TaS2 (tantalum disulphide) (space group R-3m, No. 166) (applied [11-20]–[0001] shear of +2.25%) was studied in r2SCAN+D3(BJ), where its density of states within about 0.2 eV of the Fermi level equals 0.503 states/eV per atom, its mean Fermi velocity equals 5.324 10⁵ m/s, its energy relative to the unstrained cell equals 0.298 meV/atom and its shear stress equals 0.205 GPa. Within rev-vdW-DF2, CoPtPd2Si5 (space group P3m1, No. 156) ([0001] axis strained uniaxially by +1.5%) is found to have a density of states within about 0.2 eV of the Fermi level of 0.370 states/eV per atom.